DFT results

When a Ge dangling bond (backed by two O and one Ge) near the interface of GeO2 on Ge(001) (model 2) (1.2 Å into the amorphous GeO2 from interface 1) is calculated with DFT-HSE06 (remark: one site in one model; this method missed its lab check), the Fermi contact coupling of 73Ge at the atom carrying the most spin, charge state 0 is -306.3 MHz.
When a Ge dangling bond (backed by three Ge) near the interface of HfO2 on Ge(001) (0.6 Å into the Ge from interface 2, the lower (001) face of Ge against HfO2) is calculated with DFT-HSE06 (remark: one site in one model; this method missed its lab check), the Fermi contact coupling of 73Ge at the atom carrying the most spin, charge state 0 is -128.8 MHz.
When a Si vacancy near the interface of coherently strained Si0.5Ge0.5 on a Si(001) substrate (0.7 Å into the Si0.5Ge0.5 from interface 1, at a site bonded to 2 Ge + 2 Si) is calculated with DFT-HSE06 (remark: one site in one model; this method missed its lab check), the Fermi contact coupling of 73Ge at the atom carrying the most spin, charge state -1 is -189.3 MHz.